lanthanum yttrium scandium oxide (La2YScO6) (space group R3) by AM05 → mixing enthalpy with respect to R3 Y3ScO6 and R3 La3ScO6 -49.93 meV per atom